Calculated properties

the gas-phase oxidative addition Pt(PF3)3 + CH3CH2I → Pt(C2H5)I(PF3)3 by transition-state theory with Eckart tunneling on PW6B95-D3(BJ)//ωB97X-D3(BJ) (remark: the same calculation in ωB97M-V missed its lab check on rates; may be far slower at low pressure; backside and radical paths weren't searched) → log₁₀[k_∞(100 °C)/(cm³ molec⁻¹ s⁻¹)] -29.5, log₁₀[k_∞(200 °C)/(cm³ molec⁻¹ s⁻¹)] -26.5, log₁₀[k_∞(300 °C)/(cm³ molec⁻¹ s⁻¹)] -24.5, log₁₀[k_∞(400 °C)/(cm³ molec⁻¹ s⁻¹)] -23.1
gas-phase protolysis Ru(CH2CHCH2)2(cod) + HCl → Ru(CH2CHCH2)(cod)Cl + CH3CHCH2, cod: 1,5-cyclooctadiene by transition-state theory with Eckart tunneling on PBE0-D3(BJ)//ωB97X-D3(BJ) (remark: the same calculation in ωB97M-V missed its lab check on rates) → log₁₀[k_∞(100 °C)/(cm³ molec⁻¹ s⁻¹)] -22.8, log₁₀[k_∞(200 °C)/(cm³ molec⁻¹ s⁻¹)] -20.6, log₁₀[k_∞(300 °C)/(cm³ molec⁻¹ s⁻¹)] -19.2, log₁₀[k_∞(400 °C)/(cm³ molec⁻¹ s⁻¹)] -18.2
gas-phase reaction Si(NH2)(OCH3)3 + NH3 → Si(NH2)2(OCH3)2 + CH3OH by transition-state theory with Eckart tunneling on r2SCAN-D4//ωB97X-D3(BJ) (remark: the same calculation in ωB97M-V missed its lab check on rates) → log₁₀[k_∞(100 °C)/(cm³ molec⁻¹ s⁻¹)] -28.4, log₁₀[k_∞(200 °C)/(cm³ molec⁻¹ s⁻¹)] -25.5, log₁₀[k_∞(300 °C)/(cm³ molec⁻¹ s⁻¹)] -23.6, log₁₀[k_∞(400 °C)/(cm³ molec⁻¹ s⁻¹)] -22.2
gas-phase HBr activation by Pt(CH2CHCH2)2 through oxidative addition to yield PtH(CH2CHCH2)2Br by transition-state theory with Eckart tunneling on PW6B95-D3(BJ)//ωB97X-D3(BJ) (remark: the same calculation in ωB97M-V missed its lab check on rates; may be far slower at low pressure) → log₁₀[k_∞(100 °C)/(cm³ molec⁻¹ s⁻¹)] -21.1, log₁₀[k_∞(200 °C)/(cm³ molec⁻¹ s⁻¹)] -19.4, log₁₀[k_∞(300 °C)/(cm³ molec⁻¹ s⁻¹)] -18.2, log₁₀[k_∞(400 °C)/(cm³ molec⁻¹ s⁻¹)] -17.4
metathesis reaction WHF5 + SiH4 → WH2F4 + SiH3F in the gas phase by transition-state theory with Eckart tunneling on ωB97M-V//ωB97X-D3(BJ) (remark: not checked against measurements) → log₁₀[k_∞(100 °C)/(cm³ molec⁻¹ s⁻¹)] -17.9, log₁₀[k_∞(200 °C)/(cm³ molec⁻¹ s⁻¹)] -17.1, log₁₀[k_∞(300 °C)/(cm³ molec⁻¹ s⁻¹)] -16.5, log₁₀[k_∞(400 °C)/(cm³ molec⁻¹ s⁻¹)] -16.0
gas-phase insertion SiH(N(CH3)2)3 + SiCl2 → CH3N(CH3)Si(N(CH3)2)(SiHCl2)N(CH3)CH3 by transition-state theory with Eckart tunneling on PW6B95-D3(BJ)//ωB97X-D3(BJ) (remark: the same calculation in ωB97M-V missed its lab check on rates; may be far slower at low pressure) → log₁₀[k_∞(100 °C)/(cm³ molec⁻¹ s⁻¹)] -18.4, log₁₀[k_∞(200 °C)/(cm³ molec⁻¹ s⁻¹)] -17.7, log₁₀[k_∞(300 °C)/(cm³ molec⁻¹ s⁻¹)] -17.3, log₁₀[k_∞(400 °C)/(cm³ molec⁻¹ s⁻¹)] -16.9
gas-phase abstraction Rh(MeCp)(chd) + Cl → Rh(cyclo[CH2CHCHCHCHCH])(MeCp) + HCl, chd: 1,3-cyclohexadiene by transition-state theory with Eckart tunneling on PBE0-D3(BJ)//ωB97X-D3(BJ) (remark: not checked against measurements; in ωB97M-V at 300 °C it's limited by collisions, so only an upper bound; overstated, as the saddle lies below the reactants) → log₁₀[k_∞(100 °C)/(cm³ molec⁻¹ s⁻¹)] -9.4, log₁₀[k_∞(200 °C)/(cm³ molec⁻¹ s⁻¹)] -9.4, log₁₀[k_∞(300 °C)/(cm³ molec⁻¹ s⁻¹)] -9.3, log₁₀[k_∞(400 °C)/(cm³ molec⁻¹ s⁻¹)] -9.3
the gas-phase ligand exchange SiH2(CH3)2 + BH3 → SiH3CH3 + BH2CH3 by transition-state theory with Eckart tunneling on PW6B95-D3(BJ)//ωB97X-D3(BJ) (remark: not checked against measurements) → log₁₀[k_∞(100 °C)/(cm³ molec⁻¹ s⁻¹)] -19.6, log₁₀[k_∞(200 °C)/(cm³ molec⁻¹ s⁻¹)] -18.3, log₁₀[k_∞(300 °C)/(cm³ molec⁻¹ s⁻¹)] -17.4, log₁₀[k_∞(400 °C)/(cm³ molec⁻¹ s⁻¹)] -16.8
the gas-phase protolysis ReF6 + H2O2 → Re(OOH)F5 + HF by transition-state theory with Eckart tunneling on CCSD(T)//ωB97X-D3(BJ) (remark: the same calculation in ωB97M-V missed its lab check on rates; strong spin-orbit coupling is left out; its basis overbinds saddles with such heavy atoms, so the barrier is probably too low) → log₁₀[k_∞(100 °C)/(cm³ molec⁻¹ s⁻¹)] -21.9, log₁₀[k_∞(200 °C)/(cm³ molec⁻¹ s⁻¹)] -20.3, log₁₀[k_∞(300 °C)/(cm³ molec⁻¹ s⁻¹)] -19.2, log₁₀[k_∞(400 °C)/(cm³ molec⁻¹ s⁻¹)] -18.4
gas-phase oxidative addition Ru(cymene) + CH3OH → RuH(cymene)(CH3O), cymene: p-cymene by transition-state theory with Eckart tunneling on ωB97M-V//ωB97X-D3(BJ) (ωB97X-V for some structures) (remark: this method missed its lab check on rates; needs a change of spin, so may be far slower; another path, which needs no crossing of spins, may set the rate; may be far slower at low pressure) → log10 of the high-pressure-limit rate constant (cm³ molecule⁻¹ s⁻¹) for the singlet pathway at 100 °C -15.7, log10 of the high-pressure-limit rate constant (cm³ molecule⁻¹ s⁻¹) for the singlet pathway at 200 °C -15.8, log10 of the high-pressure-limit rate constant (cm³ molecule⁻¹ s⁻¹) for the singlet pathway at 300 °C -15.8, log10 of the high-pressure-limit rate constant (cm³ molecule⁻¹ s⁻¹) for the singlet pathway at 400 °C -15.8
the gas-phase silylation Rh(EtCp)(cod) + SiH4 → Rh(SiH3)(cod) + EtCpH, EtCpH: 1-ethylcyclopentadiene, cod: 1,5-cyclooctadiene by transition-state theory with Eckart tunneling on ωB97M-V//ωB97X-D3(BJ) (remark: not checked against measurements; part of the path wasn't followed, so the barrier may be higher; a lower saddle may exist) → log₁₀[k_∞(100 °C)/(cm³ molec⁻¹ s⁻¹)] -33.9, log₁₀[k_∞(200 °C)/(cm³ molec⁻¹ s⁻¹)] -29.4, log₁₀[k_∞(300 °C)/(cm³ molec⁻¹ s⁻¹)] -26.5, log₁₀[k_∞(400 °C)/(cm³ molec⁻¹ s⁻¹)] -24.4
metathesis reaction RuF5 + GeH4 → RuHF4 + GeH3F in the gas phase by transition-state theory with Eckart tunneling on CCSD(T)//ωB97X-D3(BJ) (remark: not checked against measurements; overstated, as the saddle lies below the reactants; its basis overbinds saddles with such heavy atoms, so the barrier is probably too low) → log₁₀[k_∞(100 °C)/(cm³ molec⁻¹ s⁻¹)] -9.5, log₁₀[k_∞(200 °C)/(cm³ molec⁻¹ s⁻¹)] -9.5, log₁₀[k_∞(300 °C)/(cm³ molec⁻¹ s⁻¹)] -9.7, log₁₀[k_∞(400 °C)/(cm³ molec⁻¹ s⁻¹)] -10.0